Simulation summary

When monoclinic Ge1 In2 Se4 [C2/m] is calculated with r²SCAN+rVV10, the average Bader charge of In is 1.21 e, the average Bader charge of Ge is 0.78 e and the average Bader charge of Se is -0.80 e.
When orthorhombic Cd1 O4 Pb1 Zn1 [Imma] is calculated with r2SCAN meta-GGA, the cell volume per atom is 13 Å3/atom.
When the 121Sb Mössbauer spectrum of KCaHfSbO6 [F-43m] is calculated with r2SCAN meta-GGA, the isomeric shift of Sb referred to InSb is 9.20 mm/s and the eQV_zz(Sb) is 0.00 mm/s.
We ran r2SCAN meta-GGA on trigonal Cu1 Ga2 Mg1 Pd2 [P-3m1] and found that its Pd 4d PDOS per atom integrated over occupied states is 9.4, its band center ε_4d − E_F of occupied Pd states is -3.71 eV, its Cu 3d PDOS per atom integrated over occupied states is 9.8, its band center ε_3d − E_F of occupied Cu states is -3.33 eV, its Ga 4s PDOS per atom integrated over occupied states is 1.2 and its band center ε_4s − E_F of occupied Ga states is -7.24 eV.
We ran r2SCAN meta-GGA on Mg3Pd12Sn [P4/mmm] and found that its Im ε_inter at ħω = 0.5 eV is 123, its Im ε_inter at ħω = 0.75 eV is 63, its Im ε_inter at ħω = 1 eV is 36, its Im ε_inter at ħω = 1.25 eV is 24, its Im ε_inter at ħω = 1.5 eV is 22 and its Im ε_inter at ħω = 2 eV is 19.
When Rh3PdGa4 [Pmmm] is calculated with r2SCAN meta-GGA, the average volume of rhodium atoms by Bader partitioning is 16.5 Å3, the average volume of palladium atoms by Bader partitioning is 16.2 Å3 and the average volume of gallium atoms by Bader partitioning is 11.2 Å3.
When monoclinic Na2 Ni1 O4 Pb1 [P2/m] is calculated with r²SCAN+U, the electron DOS mass m_de is 0.38 m₀, the effective density of states for electrons at room temperature is 5.8e+18 per cm³, the energy offset of the next same-spin conduction band is 1.46 eV, the hole effective mass m_h* is 2.2 m₀, the density-of-states mass m_d* for holes is 6.5 m₀ and the valence band effective density of states N_v at room temperature is 4.2e+20 per cm³.
When monoclinic Ni1 Pd2 Se4 [C2/m] is calculated with r2SCAN meta-GGA, the reflectance at a wavelength of 450 nm is 55 %, the reflectance at a wavelength of 550 nm is 66 %, the reflectance at a wavelength of 633 nm is 69 % and the reflectance at a wavelength of 650 nm is 69 %.
We ran r²SCAN+rVV10 on triclinic Te3 Y2 [P-1] and found that its m_h* at 4° from [1−10] is 0.38 m₀, its m_h* at 4° from [110] is 0.39 m₀ and its effective hole mass along the ab-plane normal is 1.2 m₀.
We ran r2SCAN meta-GGA on monoclinic P2 Pd3 Sr1 [C2/m] and found that its cell volume per atom is 17 Å3/atom.
We ran r2SCAN meta-GGA on hexagonal Ag2 Ca6 Rh1 [P-62m] and found that its G is 16.1 GPa, its tensile modulus is 41.9 GPa, its Poisson's ratio is 0.30, its density is 3.63 g/cm³, its hydrostatic bulk modulus is 34.8 GPa and its elastic anisotropy (universal index) is 0.57.
We ran r2SCAN meta-GGA on cubic F1 Ir2 La4 [Fd-3m] and found that its g(E_F) is 0.64 per eV per atom.